When substitutional Ba on the K site (7-fold site) in K₂HSBr [P2₁/m] (1 in 12) is calculated with optB88-vdW (remark: doubtful: the moment doesn't fit the electron count, so bands are partly filled on this k-mesh), the net spin moment of the cell is 0.888 μB and the largest spin moment on one atom is 0.039 μB.
When substitutional Pb on the Al site (next to 6 Al, 3 Hf and 3 Nb) in Hf₃NbAl₂C₂ [P3m1] (1 in 8) is calculated with r2SCAN+SOC, the substitution energy is 0.35 eV.
When a neutral Se vacancy (3-fold site) in Cs2Li2ThSe4 [C2/m] (27-atom cell) is calculated with HSE, the theoretical widest gap near the Fermi level is 2.075 eV, the theoretical gap between filled and empty levels is 0.460 eV, the net spin moment of the cell is 0.000 μB and the largest spin moment on one atom is 0.044 μB.
We ran MACE-MPA-0 (machine-learned potential) on YCo2Ni2Sn6 [Fmm2] and found that its transverse speed of sound in a polycrystal is 2.228 km/s and its elastic Debye temperature is 276.5 K.
When substitutional Sb on the Te site in Hf₃S₃Se₂Te [P3m1] (1 in 4) is calculated with rMS-RPBEl (remark: doubtful: it includes the strain energy of another functional's geometry), the substitution energy is 1.27 eV.
When In₄GaBAs₆ [Pm] is calculated with r²SCAN (remark: doubtful: the cell and its end members may not have kept one structure), the energy of mixing from In5BAs6 and Ga5BAs6 in the Pm structure is 13.81 meV/atom.
When a neutral Ga antisite on the Zn site (8-fold site) in Ca₂Zn₃InGa₄ [P4̄m2] (30-atom cell) is calculated with LDA, the density of states within about 0.4 eV of the Fermi level is 0.288 states/eV per atom.
When substitutional Ta on the Sn site in A15 Mo₃Sn [Pm3̄n] (1 in 8) is calculated with vdW-DF3-opt1 (remark: doubtful: it includes the strain energy of another functional's geometry), the substitution energy is 0.04 eV.
When a neutral Ag interstitial in Au6AgSn [P-6m2] (24-atom cell) is calculated with TM, the density of states within about 0.4 eV of the Fermi level is 0.272 states/eV per atom.
When Li₄Ta₇Nb₅O₃₂ [P1] is calculated with GGA-PBEsol (remark: doubtful), the hole mass (harmonic mean over directions) is 2.198 m_e.
When Se substituting for Te (7-fold site) in CuAu2Te4 [C2/m] (1 in 16) is calculated with PET-OMat-S (machine-learned potential), the substitution energy is 0.07 eV.
When substitutional W on the In site in CsCl-type PdIn (1 in 16) is calculated with HISS, the density of states within about 0.4 eV of the Fermi level is 0.341 states/eV per atom.